Computed values

LDA predicts that C2 Se1 Sn1 Ti4 (11-20) (P-6m2, #187) (film 6.4 angstroms in thickness) (remark: doubtful: it includes the strain energy of another functional's geometry) has a surface formation energy of 2.4 J/m². rev-vdW-DF2 predicts that Ag substituting for Pt in 1T-PtSe2 (P-3m1, #164) (on 1 of 9 sublattice sites) has a substitution energy of 1.3 eV.